Computed values

Crystal & Symmetry & System & Method & Remark & top zone-centre optical mode [cm-1] \\
\hline
tetragonal O$_2$TeY$_2$ & I4/mmm, tetragonal & +0.8% biaxial strain in the (110) plane & DFT (PBEsol) & without LO-TO splitting & 520 \\
monoclinic Al$_6$AsP$_2$Sb$_3$ & C2/m, monoclinic & - & PET-OMAD-S (machine-learned potential) & without LO-TO splitting & 302 \\
tetragonal Ir$_8$Mn & I4/mmm, tetragonal & - & MACE-MPA-0 (machine-learned potential) & without LO-TO splitting & 199 \\
Si2Cl & R-3m & - & rev-vdW-DF2 & without LO-TO splitting & 564 \\
trigonal Nb$_2$S$_6$Sn & P$\bar{3}$m1, trigonal & - & rVV10 & without LO-TO splitting & 363 \\
beta-HfMo2O8 & C2/c & +3% uniaxial strain along [100], other dimensions held & HSE06 hybrid DFT & without LO-TO splitting & 1067 \\
rhombohedral HfO$_3$Sn & R3m, rhombohedral & - & DFT-LDA & without LO-TO splitting & 616 \\
NaIrF6 & R-3 & +3% uniaxial strain along [1-100] & r2SCAN meta-GGA & doubtful: the cells may be in different spin or electronic states, so their differences needn't come from the stated change; without LO-TO splitting & 670 \\